First-principles data

We ran CCSD(T)//ωB97X-D3(BJ) on the O⁻ + B channel in DEA to gaseous BO (remark: not checked against measurements) and found that its thermochemical threshold energy at 0 K is 6.80 eV. We ran B2GP-PLYP-D3(BJ)//ωB97X-D3(BJ) on the gas-phase ion-pair formation e⁻ + Zn(SMe) → Zn⁺ + SMe⁻ + e⁻ (remark: not checked against measurements) and found that its thermochemical threshold energy at 0 K is 8.50 eV. We ran CCSD(T)//ωB97X-D3(BJ) on the gas-phase dissociative ionization e⁻ + SiH2ClBr → SiH2Br⁺ + Cl + 2 e⁻ (remark: not checked against measurements) and found that its thermochemical threshold energy at 0 K is 12.42 eV. When the O⁻ + PCl3⁺ ion-pair channel of gas-phase POCl3 under electron impact is calculated with PBE0-D3(BJ)//ωB97X-D3(BJ) (remark: not checked against measurements), the thermochemical threshold energy at 0 K is 13.39 eV. We ran PBE0-D3(BJ)//ωB97X-D3(BJ) on the gas-phase dissociative ionization e⁻ + CuCp(OH) → CuCp + OH⁺ + 2 e⁻ (remark: not checked against measurements; the double hybrid and the other functionals disagree) and found that its thermochemical threshold energy at 0 K is 15.93 eV. We ran B2GP-PLYP-D3(BJ)//ωB97X-D3(BJ) on the electron-induced loss of a singly charged chlorine cation from gas-phase WFCl3 leaving neutral WFCl2 and 2 free electrons (remark: not checked against measurements) and found that its thermochemical threshold energy at 0 K is 16.74 eV. When the gas-phase dissociative ionization e⁻ + InMe(OMe) → In(OMe) + CH3⁺ + 2 e⁻ is calculated with ωB97M-V//ωB97X-D3(BJ) (remark: not checked against measurements), the thermochemical threshold energy at 0 K is 10.39 eV. When the gas-phase ion-pair formation e⁻ + InMePh → InMe⁺ + Ph⁻ + e⁻ is calculated with PBE0-D3(BJ)//ωB97X-D3(BJ) (remark: not checked against measurements), the thermochemical threshold energy at 0 K is 7.90 eV. When the gas-phase dissociative electron attachment e⁻ + InH2(NEt2) → InH(NEt2)⁻ + H is calculated with CCSD(T)//ωB97X-D3(BJ) (remark: not checked against measurements), the thermochemical threshold energy at 0 K is 1.34 eV. We ran CCSD(T)//ωB97X-D3(BJ) on the gas-phase dissociative electron attachment e⁻ + CoOI → CoI + O⁻ (remark: not checked against measurements) and found that its thermochemical threshold energy at 0 K is 3.01 eV. We ran CCSD(T)//ωB97X-D3(BJ) on the electron-induced loss of a singly charged fluorine cation from gas-phase OsO3F leaving neutral OsO3 and 2 free electrons (remark: not checked against measurements; some of this molecule's thresholds have a large triples correction) and found that its thermochemical threshold energy at 0 K is 19.86 eV. When the IrF3⁺ + OH⁻ channel in the electron-impact ion-pair dissociation of gas-phase IrF3(OH) is calculated with CCSD(T)//ωB97X-D3(BJ) (remark: not checked against measurements; includes a large, rough spin-orbit shift; a ground state's spin is unsure), the thermochemical threshold energy at 0 K is 12.27 eV.